Task: estimate the r2SCAN result for AuTi<sub>3</sub>CN [P-3m1].
Answer: states at the Fermi level per eV per atom of its element (Ti 3d) 0.43, states at the Fermi level per eV per atom of its element (Au 5d) 0.093, states at the Fermi level per eV per atom of its element (C 2p) 0.037 and states at the Fermi level per eV per atom of its element (N 2p) 0.048